r²SCAN+rVV10 gives a (101̄0)-oriented Ni₅Pd surface in P3̄m1 (6.6 Å film) a density of states within about 0.2 eV of the Fermi level of 1.022 states/eV per atom, a spin polarisation near the Fermi level of -71.95 % and a largest spin moment on one atom of 0.978 μB.
r²SCAN+rVV10 predicts that SrS₂ in C2/c has a formation energy of -1.7 eV/atom.
DFT-PBEsol gives a (1 0 0)-oriented NiRhFeMo surface in I4̄m2 (5.5 Å film) a net magnetic moment of 0.7 μB/atom.
MS1 gives a neutral selenium-site vacancy (VSe) (site 4 of 6) in BaB₂SiSe₆ in P1 (30-atom cell) a calculated widest gap near the Fermi level of 2.498 eV and a calculated gap between filled and empty levels of 2.498 eV.
PBEsol+DMFT predicts that GaCrMgS₄ in Imma has a largest lasting moment of a d shell in the paramagnet of 3.167 μB and a largest instantaneous moment of a d shell of 3.369 μB.
DFT-r2SCAN gives niobium at the vanadium position (Nb(V)) in CoIr₂V in P4/mmm (1 in 8) a substitution energy of -0.1 eV.
DFT-r2SCAN predicts that a (0 1 0)-oriented In₂Ni₂Ca surface in C2/m (9.9 Å film) has a surface energy of 1.1 J/m2.
DFT-HSE06 gives a (1 1 0)-oriented Ir₈BaP₄ surface in I4/m (14.6 Å film) a calculated band gap of 0.0 eV.
HSE12 gives a (1 1 0)-oriented HgIn₆Te₄ surface in P1̄ (12.1 Å film) a calculated band gap of 0.0 eV.
optB88-vdW gives a (1 0 0)-oriented ZnCuMg₄ surface in I422 (13.1 Å film) (remark: doubtful: it includes the strain energy of another functional's geometry) a surface energy of 0.9 J/m2.
MACE-MPA-0+D3(BJ) (machine-learned potential) gives a (0 1 0)-oriented HgK₂Te₂ surface in C2/m (10.6 Å film) a surface energy of 0.3 J/m2.
MACE-MPA-0 (machine-learned potential) predicts that a (1 1 0)-oriented HgCu₂GeS₂Te₂ surface in Fmm2 (8.7 Å film) (remark: doubtful: the cells may differ in a second way, such as a distortion that only some of them made, so their differences needn't come from the stated change) has a surface energy of 0.3 J/m2.
HSE06@PBE gives a neutral Ga-on-Al antisite (site 3 of 3) in GaAl5As6 in Pmm2 (24-atom cell) a calculated widest gap near the Fermi level of 2.054 eV and a calculated gap between filled and empty levels of 2.054 eV.
DFT-HSE06 gives a (1 0 1)-oriented Cu₃Ag₂ surface in P4/mmm (8.3 Å film) (remark: doubtful) a density of states within about 0.2 eV of the Fermi level of 0.268 states/eV per atom.
PET-OMAD-S (machine-learned potential) gives Sc4AsTeSe3 in Cm a volume of 23 Å³/atom.
DFT-r2SCAN gives copper at the zinc position (CuZn) in ZnGeO₃ ilmenite (1 in 8) a net spin moment of the cell of 0.999 μB and a largest spin moment on one atom of 0.672 μB.
HSE06+D3(BJ) predicts that a neutral I vacancy in YHBrI in P-6m2 (32-atom cell) has a calculated widest gap near the Fermi level of 2.171 eV, a calculated gap between filled and empty levels of 1.189 eV, a net spin moment of the cell of 1 μB and a largest spin moment on one atom of 0.142 μB.
DFT-r2SCAN predicts that mercury at the gallium position (HgGa) in Ga₂ScY₂ in P4/mbm (1 in 12) has a density of states within about 0.4 eV of the Fermi level of 0.912 states/eV per atom.
HSE12s gives a neutral bromine-site vacancy (VBr) in a sheet of YFBr₂ (36-atom cell) (remark: doubtful) an ionization energy of 3.9 eV.
DFT-HSE06 predicts that Fe₂RuOsP₄ in Pm (remark: doubtful) has an energy of mixing from RuFeP2 and OsFeP2 in the Pmc21 structure of -3.054 meV/atom.
PBEsol+DMFT gives Co₄VZr in F4̄3m a largest lasting moment of a d shell in the paramagnet of 1.226 μB and a largest instantaneous moment of a d shell of 2.293 μB.
DFT-HSE06 gives a neutral oxygen interstitial (Oᵢ) in Ir₂Fe in P2₁/m (24-atom cell) a density of states within about 0.4 eV of the Fermi level of 0.538 states/eV per atom, a spin polarisation near the Fermi level of -2.44 %, a net spin moment of the cell of 1.35 μB and a largest spin moment on one atom of 3.477 μB.
HSE06+D3(BJ) predicts that Cl substituting for S (site 3 of 4) in HfZrS2Se2 in P3m1 (1 in 12) has a calculated gap between filled and empty levels of 0.000 eV.
DFT-HSE06 predicts that HfSc₃ in Pmmn has a density of states within about 0.4 eV of the Fermi level of 1.147 states/eV per atom.
DFT-r2SCAN predicts that a (0 1 0)-oriented Al₂GaPSb₂ surface in Cm (6.3 Å film) has an ionization energy of 5.3 eV.
DFT-HSE06 gives a neutral nickel-on-germanium antisite (NiGe) in Ni₃Mn₂Ge in R3̄m (24-atom cell) a density of states within about 0.4 eV of the Fermi level of 0.371 states/eV per atom, a spin polarisation near the Fermi level of -31.07 %, a net spin moment of the cell of 40.97 μB and a largest spin moment on one atom of 4.296 μB.
DFT-r2SCAN gives a (101̄0)-oriented Co₃FeSc₂ surface in P6₃/mmc (8.4 Å film) (remark: doubtful) a surface energy of 2.0 J/m2.
DFT-r2SCAN predicts that a neutral hydrogen interstitial (Hᵢ) in Zn₄CdSSe₄ in I4̄m2 (30-atom cell) has a largest shift of a host atom of 0.541 Å.
PBEsol+SOC predicts that Si substituting for O (next to 1 Mg and 2 Mo) in wolframite-type MgMoO4 in P2/c (1 in 16) has a net spin moment of the cell of 0.003 μB and a largest spin moment on one atom of 0.002 μB.
r²SCAN+D3(BJ)-ATM+SOC gives SnOsNbLi in F4̄3m a calculated smallest direct gap of 1.415 eV.
DFT-r2SCAN gives SrCsSb in P4/nmm an elastic constant C33 of 26.03 GPa, an elastic constant C44 of 4.16 GPa, a Poisson's ratio (Hill average) of 0.302, a longitudinal speed of sound in a polycrystal of 2.574 km/s, a transverse speed of sound in a polycrystal of 1.371 km/s and an elastic Debye temperature of 125.2 K.
DFT-HSE06 gives a neutral tungsten-on-rhodium antisite (WRh) in RhIrW₂ in I4/mmm (32-atom cell, from the pure elements) (remark: doubtful: it includes the strain energy of another functional's geometry) a formation energy of 2.0 eV.